First-principles data

## reaction Al(acac)I* → AlI* + acac* on Al-terminated Ni2Al3(10-11), acac: acetylacetonate
rev-vdW-DF2 results
remark: this method puts whole depositions too far uphill
reaction energy with each species adsorbed separately: 0.17 eV

## SiO2 on polar-face GaN, Ga atom (bonded to 3 N at 1.97 to 2.00 Å and 1 Ga at 2.66 Å; 1.8 Å from the defect's centre; 3.6 Å into the GaN from the interface at the Ga face (0001) of GaN) at an N vacancy (charge -1; 3.9 Å into the GaN from the interface at the Ga face (0001) of GaN) in a stack
PBEsol ΔSCF on HSE06 geometries results
remark: atoms' shifts narrowly missed their lab check; one small model of the interface
EB(Ga 2p) − ⟨EB⟩(Ga 2p inside defect-free GaN): -0.78 eV
initial-state (IS) core-level shift ΔEIS of Ga 2p, with the mean binding energy inside the defect-free GaN taken as zero: -0.33 eV
screening part of ΔBE(Ga 2p) vs. avg. BE inside defect-free GaN: -0.45 eV

## third transition state in the aqueous cleavage of the Ge-O bond of Ge(OH)3-OGe(OH)3 (a cluster model of GeO2) by water, 6 further explicit waters, in pure water, associative path; at this point: H transfer
B3LYP-D4/C-PCM results
Ge-O bond distance (bond to the leaving group): 1.998 angstrom
imaginary-mode frequency νi (magnitude): 632 cm⁻¹

## antipolar orthorhombic Pbca HfO2 with a gadolinium cation fraction of 6.25% and a compensating oxygen-vacancy concentration of 1.56% of O sites, clamped to the polar phase's (111) plane at -3% biaxial strain, in its own lowest orientation, one quasi-random Hf30Gd2O63 cell
r²SCAN results
remark: not checked against measurements
total energy relative to the ferroelectric orthorhombic (Pca2_1) film: -13.4 meV per formula unit

## gaseous Ca(O2CH)2, name: bis(formato)calcium
binary-encounter-Bethe (BEB) theory on G0W0 levels//ωB97X-D3(BJ) results
remark: not checked against measurements
total electron-impact ionization cross section at 12 eV: 0.144 Å²
total electron-impact ionization cross section at 15 eV: 1.27 Å²
total electron-impact ionization cross section at 20 eV: 3.64 Å²
total electron-impact ionization cross section at 30 eV: 7.54 Å²
total electron-impact ionization cross section at 50 eV: 11.3 Å²
total electron-impact ionization cross section at 70 eV: 12.5 Å²

## cubic SrTiO3 (Pm-3m) with W on 6.25% of the Ti sites (1.0×10²¹ cm⁻³), periodic array of neutral dopants, at the undoped r2SCAN lattice, no spin-orbit coupling
TASK on r²SCAN geometries results
remark: the same calculation in HSE06 missed its lab check
Fermi energy measured from the top of the valence band: 3.051 eV
electron conductivity effective mass: 0.783 mₑ
ωp (unscreened): 1.92 eV

## InAlP2:Mg (P-4m2, [Mg] = 6.8×10²⁰ cm⁻³, 6.25% of Al sites), ordered alloy, periodic array of neutral dopants, at the undoped r2SCAN lattice, no spin-orbit coupling
HSE06 on r²SCAN geometries results
remark: not checked against measurements
VBM shift upon doping, with host-core alignment: 0.079 eV
unfolded spectral weight of the valence band maximum: 98 %
percentage contribution of magnesium to the valence band maximum (VBM): 0.3 %
host-core-aligned shift of the conduction band minimum (CBM) with doping: 0.052 eV
unfolded spectral weight of the conduction band minimum: 99 %
CBM weight on Mg: 0.3 %

## NiAl in Pm-3m, randomly placed Nb atoms on Al sites, 6.1 per 100 lattice sites, or 12% of the Al sites, begun with parallel moments
GGA-PBEsol results
mean absolute value of the on-site magnetic moments mi: 0.00 μB
largest absolute magnetic moment on any atom: 0.05 μB

## a-InGaZnO (In:Ga:Zn = 5:1:3), Zn atom (neighbours O at 1.97, 2.04, 2.07 and 2.16 Å; H at 1.73 Å; nearest metal In at 2.99 Å; 1.52 Å from the defect) at an O vacancy holding one H (charge -1; as H on metal; the missing O was bonded to 1 In, 1 Ga and 1 Zn; nearest metals Zn at 1.5 Å, In at 2.1 Å, Ga at 2.5 Å, Zn at 3.3 Å and Zn at 3.4 Å)
r²SCAN ΔSCF results
remark: not checked against measurements; a learned potential made the glass; it may ionize in a larger cell; metals trap two of the electrons, and in HSE06 such forms are almost never as stable as charge +1; without the cell's charged background, about 0.2 eV higher per unit of positive charge
Zn 2p core-level shift (CLS) from the mean Zn binding energy in the pristine film: -0.51 eV

## Si at the Σ17 (530)[001] symmetric tilt grain boundary in bcc W, interstitial, 1.14 solute atoms per nm²
r²SCAN results
d_min(Si-W): 2.35 angstrom
q_Bader(Si solute): -0.54 e
increase in normal expansion over the pure, solute-free grain boundary: 0.15 angstrom

## *CH3OH → *CH2OH + *H on Mo(321) predosed with bromine to 6.3 atoms nm⁻², 1.11 nm² cell
harmonic transition-state theory on optB88-vdW//rev-vdW-DF2 results
remark: the same calculation in rev-vdW-DF2 missed its lab check on clean surfaces' barriers; the layer rearranges into a higher form than its reference, and a lower one may exist; any barrier to entering the layer is left out
common logarithm of the reaction probability per surface collision from the gas phase at 300 °C, layer blocking not included: -6.4

## ZrO2 in the tetragonal P42/nmc structure with Sr replacing 6.25% of the cations, charge-balanced by vacancies on 3.12% of the O sites, clamped to the polar phase's (001) plane at 0% biaxial strain, in its own lowest orientation, one quasi-random Zr30Sr2O62 cell
HSE06 on r²SCAN+rVV10 geometries results
remark: the same calculation in r2SCAN+rVV10 missed its lab check; the tetragonal cell is distorted, and is tetragonal only on average
total energy relative to the ferroelectric orthorhombic (Pca2_1) film: -0.8 meV per formula unit

## freestanding polar orthorhombic (Pmn2_1) HfO2 (100) slab with 8 cation layers, indexed on a 3.4 × 5.1 × 3.8 Å cell, with 2 H2O taken up on each face per 39 Å² cell
one-shot HSE06 on r²SCAN+rVV10 orbitals and geometries results
remark: this method missed its lab check; sensitive to the arrangement of H; the k-mesh can miss a band edge
ionisation energy I from bulk Ev (mean of top and bottom faces): 7.67 eV

## transition state for the protolysis reaction ZrCl4 + (CH3)2NNH2 → Zr(CH3N(CH3)NH)Cl3 + HCl in the gas phase, singlet path
ωB97X-D3(BJ) results
absolute frequency of the imaginary mode: 116 cm⁻¹
overall charge on the first reactant's atoms by Hirshfeld (stockholder) partitioning: -0.18 e

## a-In-Ga-O (cation ratio In:Ga = 1:2), Ga atom (bonded to 4 O; 3.64 Å from the defect) at an O vacancy holding two H (charge 0; as two H on metals; the missing O was bonded to 3 Ga; nearest metals Ga at 1.9 Å, Ga at 2.3 Å, Ga at 2.7 Å, Ga at 3.0 Å and Ga at 3.3 Å)
r²SCAN results
remark: such values missed their lab check; a learned potential made the glass; includes a lasting rearrangement of the glass
gallium-71 quadrupolar coupling C_Q: -11.8 MHz
quadrupolar asymmetry: 0.41

## quartz (silica) in P3221, no. 154, vacancy-phosphorus pair (V(Si)–P(Si)), in its lowest form at each charge
r²SCAN results
remark: the supercell may bias an open shell's anisotropy; depends on the cell's size; not checked against measurements
slope of the defect formation energy versus biaxial strain in the (001) plane (tensile positive) for charge state 0: -57 meV/%
rate of change of the formation energy with uniaxial-stress tensile strain along [100], q = 0, lowest value over orientations: -97 meV/%
dE_f/dε for uniaxial stress ∥ [100] (ε > 0 in tension, q = 0, max. over orientations): 49 meV/%

## Si(111):Br with one Br per top Si, etch step (*Si)3SiBr + Cl(g) → Si-Cl-Si, with the radical bridging the two atoms whose bond has parted (Cl• breaking the Si-Si back bond), 1.15 nm² cell
r²SCAN+rVV10 results
remark: the saddle covers only a later part of the step; without the halogen atom's spin-orbit coupling
ZPE correction to ETS (referenced to separated reactants): 0.00 eV

## interstitial O near the interface of SiO2 on the polar faces of 4H-SiC (model 3), 0.3 Å into the 4H-SiC from interface 1, the Si face, (0001), of 4H-SiC against SiO2, bonded to 2 Si at charge 0, bonded to 2 Si at charge -2
HISS results
remark: one site in one model; a metastable level in HSE06; its depth differs with its charge; the same calculation in HSE06 missed its lab check
-1/-2 CTL referenced to the 4H-SiC VBM: 1.78 eV

## hydroxylated β-Ga2O3(010), with 5.8 terminal OH and 5.8 bridging OH per nm², Mo atom (in F6Mo; bonded to 6 F, and to O of the surface) of reacted MoF6 (split into F5MoO (with O from the slab, on Ga) and F (on Ga)), coverage 0.73 per nm²
r²SCAN ΔSCF on r²SCAN+rVV10 geometries results
remark: not checked against measurements; other products may be lower; less sure for a transition metal in a compound
initial-state part of BE(Mo 3d5/2) − BE(3d5/2 of Mo bonded to 6 F in MoF6 gas): -2.79 eV

## bare GaAs(110) facet, reaction H2S → SH* + H* (dissociative adsorption), 1.35 nm² cell
r²SCAN+rVV10 results
ZPE correction to the activation barrier, relative to the adsorbed state: -0.09 eV
zero-point vibrational energy (ZPVE) correction to the TS energy, relative to the separated reactants: -0.02 eV
ZPE shift of the initial-state adsorption energy (before reaction): 0.07 eV
ZPE correction to the reaction energy, separated reactants → product: 0.05 eV

## non-centrosymmetric orthorhombic Pca21 Hf0.5Zr0.5O2 with S on 1.56% of the anion positions, stress-free, one quasi-random Hf16Zr16O63S cell, uniform polarization reversal through the tetragonal structure
LDA results
remark: not checked against measurements
switching barrier Eb: 69.6 meV per formula unit
energy difference between the reversed and initial states at fixed dopant positions: 1.6 meV per formula unit
½ΔP on switching, c-axis component: 58.8 μC/cm2

## hydroxylated m-ZrO2 (001) surface, bridging OH density 7.5 nm⁻², following replacement of 3.7 OH nm⁻² by F, reaction OH(surface) + 1/2 F2(g) → F(surface) + 1/2 O2(g) + 1/2 H2(g), 1.07 nm² cell
HSE06//r²SCAN+rVV10 results
remark: not checked against measurements
coverage-averaged reaction energy, 0 → this coverage: -0.78 eV

## non-crystalline GeSe2, reaction Ge-Se + H2O → Ge-OH + H-Se of one molecule with one Ge-Se bond, at one 2.4 Å bond picked as typical, with the attacked Ge bonded to 4 Se, and the leaving Se to 2 Ge at an angle of 101° to the bond, with the molecule beside it, before it reacts
r²SCAN+rVV10 results
remark: a learned potential made the glass
Bader charge on the attacked Ge atom: 0.99 e
atoms-in-molecules (AIM) net charge of the leaving selenium: -0.55 e
Bader charge on the O atom of the molecule: -1.23 e
Bader effective charge of the H atom that undergoes transfer: 0.59 e

## a free-standing (111) film of 5 cation layers cut from monoclinic (P21/c) Hf0.5Zr0.5O2, Hf and Zr in alternate planes, with 3 HCl taken up on each face per 49 Å² cell
LDA on r²SCAN+rVV10 geometries results
remark: not checked against measurements
surface energy σ (mean of both faces, relative to the crystal and free HCl at 0 K): -0.2 J/m²
ΔE vs. bulk m-phase (P21/c) and free HCl at 0 K: -53.6 meV per cation